DFT results

cubic K2ReCl6 (+3% uniaxial strain along [001]) was studied in evGW@r²SCAN (remark: not the ground state), where its computed E_gap equals 4.7 eV. Within BEEF-vdW, Ag2PtCu4Al3 [P3m1] is found to have a volume of 17 Å³/atom. Within PBEsol, Au9InSn2 [P-6m2] (+1.5% biaxial strain in the (0001) plane) is found to have a computed E_gap of 0.0 eV. Within rVV10, C26H10N4O4 [P-1] is found to have a ΔEf of 0.0 eV atom⁻¹. Within PET-OMat-S (machine-learned potential), Cr5Mo2 [I4/mmm] is found to have a C44 of 81.73 GPa, a VRH Poisson's ratio of 0.293, a polycrystalline longitudinal sound velocity of 6.337 km/s, a shear sound speed (polycrystalline) of 3.427 km/s and an elastic Debye temperature θD of 485.5 K. WFeRu6 [P4/mmm] (+3.38% shear strain between [001] and [110]) was studied in PBEsol (remark: not the ground state), where its density of electronic states g(E) within roughly 0.4 eV on either side of the Fermi level equals 1.124 states/eV per atom, its largest local magnetic moment (spin contribution) equals 1.778 μ_B, its strain energy equals 10.25 meV atom⁻¹ and its σ_shear equals 7.286 GPa. TaRhCoZn [F-43m] was studied in rMS-RPBEl, where its volume equals 14 Å³/atom. Within HSE06, Ag2CuF4 [Cmce] (+1% biaxial strain in the (001) plane, other dimensions held) is found to have a largest local magnetic moment (spin contribution) of 0.768 μ_B. MgZn5O6 [C222] (-1.6% biaxial strain in the (010) plane) was studied in PET-OMAD-S (machine-learned potential), where its volume equals 12 Å³/atom. Sc3Cu2Si4 [C2/m] was studied in SevenNet-l3i5 (machine-learned potential), where its bulk modulus B0 equals 111 GPa. Within PBEsol, Ti2Cu3 [P4/nmm] (+3.6% biaxial strain in the (001) plane, other dimensions held) is found to have a computed E_gap of 0.0 eV. Within r2SCAN, Nb2Co7 [C2/m] (remark: doubtful: it includes the strain energy of another functional's geometry) is found to have a ΔEf of 0.0 eV atom⁻¹. Nb4Pt2In5 [P2/m] was studied in PET-MAD-S 1.6 (machine-learned potential) (remark: without LO-TO splitting), where its highest-frequency Γ mode without LO–TO splitting equals 218 cm⁻¹. Within r2SCAN, CuAg2NbS3Te [Cc] is found to have a computed E_gap of 1.5 eV. Within HSE06+D3, C24H15F6O8BiS8 [P-1] is found to have a computed smallest valence-to-conduction band gap at the same k-point of 0.891 eV. Mn3FeSn2F12 [C2] was studied in PBEsol, where its volume equals 15 Å³/atom.